At the r²SCAN level, ScCa$_{2}$C$_{3}$ in Immm, #71 shows a crystal density of 2.652 g cm⁻³, a mean distance to the closest neighbouring atom of 2.049 angstrom, a unit-cell edge length a of 4.357 angstrom, a b lattice parameter of 4.719 angstrom, a lattice parameter c of 9.815 angstrom and a ⟨d⟩ from the C site to its 6 NNs of 2.414 angstrom.
At the PET-OMat-S (machine-learned potential) level, SnAlMn in Pnma, #62 (under biaxial strain of -0.8% in the (001) plane) shows an energy difference ΔE with respect to the unstrained lattice of 0.550 meV atom⁻¹ and an average of the two in-plane principal stresses (tension taken as positive) of -0.686 GPa.
At the r²SCAN level, SnMgZr$_{4}$ in I422, #97 shows a density of electronic states g(E) within roughly 0.2 eV on either side of the Fermi level of 0.923 states/eV per atom, an unscreened plasma energy averaged over polarisation directions of 2.582 eV, an ab-plane unscreened plasma frequency of 2.254 eV, a c-axis unscreened plasma energy of 3.137 eV, a ρ$_{0λ}$ averaged over transport directions of 21.31 10⁻¹⁶ Ω m² and a (ρλ)_ab of 27.15 10⁻¹⁶ Ω m².
According to HSE, Rb₂MoI₄Br₂ in I4/mmm has a calculated bandgap energy of 0.00 eV.